Calculated properties

- WMoSe₃Te, freestanding sheet, uniaxial strain of +0.75% in the sheet plane, transverse to the shortest primitive vector: DFT-r2SCAN calculated energy gap 1.38 eV
- Na₃In intermetallic [I4/mmm], at a pressure of 2 GPa: DFT-r2SCAN calculated energy gap 0.00 eV
- BaPd2P2 [I4/mmm], started as C2/m: DFT-PBEsol calculated energy gap 0.00 eV
- ZnIn₆SnN₈ (zinc indium tin nitride) [P3m1]: HSEsol calculated energy gap 0.40 eV
- MgCdHgS₃ (magnesium cadmium mercury sulfide) [P3m1]: HSE06@PBE calculated energy gap 1.70 eV
- Sb₄Se₃Te₃ [Pm], under uniaxial strain of -2% in the [100] direction: PBEsol0 calculated energy gap 1.29 eV; vs experiment: unstrained Sb2Se1.5Te1.5 (alloy): optical gap = 0.09 eV (optical properties)
- TaSn₄S₉Se [P3m1]: DFT (LDA) calculated energy gap 0.00 eV
- bromellite (beryllium oxide), (101̄0)-plane biaxial strain: +1.6%: GW (G₀W₀@LDA) calculated energy gap 10.29 eV; vs experiment: unstrained BeO (P63mc): band gap = 10.5 eV
- TaNbV₃Mn intermetallic [R3m], (0001)-plane biaxial strain: -1%: WC calculated energy gap 0.00 eV
- lead diselenite [P2₁/c], under uniaxial strain of -1.5% in the [010] direction: DFT-PBEsol calculated energy gap 2.94 eV
- rock-salt EuS [Fm-3m], +1.6% uniaxial strain along [111]: DFT-PBEsol calculated energy gap 0.00 eV; vs experiment: unstrained EuS (NaCl type, Fm-3m): band gap = 1.7 eV
- wurtzite magnesium sulfide [P6₃mc], +1.6% (0001) biaxial strain, out-of-plane dimension fixed: GW (G₀W₀@PBE) calculated energy gap 4.87 eV